Computed values

We ran RPBE ΔSCF on r2SCAN+rVV10 geometries on a surface Si atom (bonded to 3 Co and 3 Si, and to O of the adsorbate; 0.1 Å above the adsorbate-free surface's top heavy atom) beside intact adsorbed acetone on clean Si-Co-Si trilayer-terminated CoSi₂(111) (coverage 0.91 per nm²) (remark: its lab check passed, but had no case like this; a bond of the surface opens) and found that its binding energy of the Si 2p3/2 photoemission line (zero at the Fermi level, calibrated using one measured line) is 99.54 eV and its ΔEB(Si 2p3/2) relative to the substrate line is 0.04 eV.
When the reaction Ru(tmm)(CO)3 → Ru(tmm)(CO)2* + CO (Ru(tmm)(CO)3 = tricarbonyl(trimethylenemethane)ruthenium) at a full inhibitor layer of trimethoxy(propyl)silane (bound by Si(nPr)(OMe)3 + H* → SiC5H13O2* + CH4O; 2.0 per nm²) on amorphous TiO2 with 4.1 OH per nm² (1.46 nm² cell) is calculated with r2SCAN+rVV10 (remark: not checked against measurements; one patch of a glass that a learned potential made), the ΔE‡ relative to the separated reactants is 1.29 eV, the activation barrier relative to the adsorbed state is 1.95 eV, the transition-state destabilization by the inhibitor (positive if raised), inhibited minus uninhibited surface at their respective best sites is 0.31 eV, the reaction energy before product desorption, relative to the separated reactants is 0.76 eV and the ΔE, separated reactants → separated products is 1.03 eV.
When Te on C's site in 3C-SiC [F-43m] (charge +1, 1 unpaired electron) is calculated with r²SCAN, the distance of the tellurium atom from its nominal lattice position is 0.00 Å.
We ran scalar-relativistic PBE0 on an isolated system of one neutral calcium atom and one neutral iron atom (lowest electronic state found, classical scattering by the repulsive part of the potential, by centre-of-mass energy) (remark: not checked against measurements) and found that its momentum transfer cross-section σmt at a collision energy of 100 eV is 2.93 Å², its momentum transfer cross-section σmt at a collision energy of 300 eV is 1.79 Å², its momentum transfer cross-section σmt at a collision energy of 1000 eV is 0.976 Å² and its momentum transfer cross-section σmt at a collision energy of 3000 eV is 0.473 Å².
When Ge at the N position in GaN (net spin 0 μB at charge +5 and 1 μB at charge +4, in a metastable form at charge +4) is calculated with r²SCAN (remark: it has rearranged away from the named sites; the same atoms are lower as another defect; one charge is never the lowest (negative U); an unsure charge correction; from an extrapolated curve; such values missed their lab check), the structural relaxation energy of the q = +4 state from the atomic positions of the q = +5 state is 1.47 eV and the Huang-Rhys parameter for charge state +4, from the relaxed geometry of charge state +5 is 54.
When gaseous SiFClBrI (name: bromochlorofluoroiodosilane) is calculated with PBE0-D3(BJ)//ωB97X-D3(BJ) (remark: not checked against measurements), the AEA is 1.34 eV and the vertical detachment energy of the anion is 2.83 eV.
When Sn at the As position in As₂Se₃ [C2/m, No. 12] (on the 4i site with 6 Se neighbours at a mean 2.68 Å) is calculated with HSE (remark: a further charge may be stable; this method missed its lab check), the maximum stable charge state is 1 e and the lowest value of q among the stable charge states is -1 e.
We ran ωB97X-D3(BJ) on gaseous YCl2(SH) (name: dichloro(sulfanyl)yttrium) and found that its r(Y-Cl) (center to ligand) is 2.437 Å, its Y-S internuclear distance is 2.522 Å, its ∠Cl–Y–Cl is 124 deg, its narrowest Cl–Y–S angle is 117 deg and its largest chlorine–yttrium–sulfur bond angle is 119 deg.
When the band of the symmetric C-H stretch of CH2 bonded to C and N (the higher in wavenumber of 2 such; one mode per cell) at the reacting site after the step Hf(NEtMe)4 → Hf(NEtMe)3* + NEtMe* on clean p(2×2)-reconstructed Si(100) surface with asymmetric dimers (1.2 nm² cell) is calculated with rev-vdW-DF2 (remark: the product may have lower forms), the harm. freq. is 2882 cm^-1.
When a Ga atom (neighbours O at 1.87, 1.89, 1.89 and 1.96 Å; H at 1.74 Å; nearest metal Ga at 2.87 Å; 1.74 Å from the defect) at an O vacancy holding one H (charge 0; as H on metal; the missing O was bonded to 3 Ga; nearest metals Ga at 1.6 Å, Ga at 1.8 Å, Ga at 2.3 Å, Ga at 3.4 Å and Ga at 3.5 Å) in amorphous Ga-Zn oxide (Ga:Zn = 5:1) is calculated with HSE06 on r2SCAN geometries (remark: a learned potential made the glass; this form is never the stable one in HSE06), the s-channel spin population in the atom's projector augmented-wave sphere is 0.010 electrons, the p spin population ρp inside the atom's PAW sphere is 0.013 electrons and the d-projected spin population within the atomic PAW sphere is 0.006 electrons.
We ran rev-vdW-DF2 on TiCpCl adsorbed on Al-terminated γ-TiAl(110) and found that its shortest adsorbate-surface Ti-Ti bond length is 2.80 Å, its smallest bond length between Ti of the adsorbate and Al of the surface is 2.84 Å, its smallest bond length between C of the adsorbate and Al of the surface is 2.52 Å, its smallest bond length between Cl of the adsorbate and Al of the surface is 2.33 Å, its max. Ti-C bond length (adsorbate) is 2.40 Å and its length of the longest C-C bond within the adsorbed species is 1.44 Å.
When the gas-phase dissociation ZrCp(NH2)2 → ZrCp(NH2) + NH2 is calculated with ωB97M-V//ωB97X-D3(BJ) (remark: not checked against measurements), the BDE at 0 K is 4.40 eV.
When the gas-phase dissociative electron attachment e⁻ + InCl3(PMe3) → InCl2(PMe3)⁻ + Cl is calculated with B2GP-PLYP-D3(BJ)//ωB97X-D3(BJ) (remark: not checked against measurements), the Eth (thermochemical, 0 K) is 1.48 eV.
When Si at the Zr position in monoclinic ZrO₂ [P2₁/c, No. 14] (charge +1, spin 1/2, about C1 symmetry, nucleus: Zr with 7 O at 2.08 to 2.19 Å, 2.08 Å from the atom with the most spin) is calculated with r2SCAN on HSE06 geometries (remark: the isotropic part lacks core polarization; in a test radical the isotropic part was over 25% off the all-electron value), the ⁹¹Zr dipolar hyperfine term T (A∥ = a_iso + 2T) is 0.45 MHz.
When the transition state of the gas-phase abstraction Ru(EtCp)2 + H → Ru(cyclo[C(CH2CH2)CHCHCHCH])(EtCp) + H2 (doublet path) is calculated with ωB97X-D3(BJ), the breaking C–H bond length is 1.39 Å, the MBO of the breaking C–H bond is 0.44, the H–H distance of the bond being formed is 0.93 Å and the Mayer bond order (MBO) of the H–H bond being formed is 0.55.
When the reaction Ru(C2H5)Cp(CO)2* → RuCp(CO)2* + C2H5* on Ru(0001) precovered with 10.1 O per nm² (1.59 nm² cell) is calculated with rev-vdW-DF2 (remark: this method missed its lab check on clean surfaces' barriers; any barrier to entering the layer is left out), the ETS relative to the gas-phase reactant is -0.31 eV.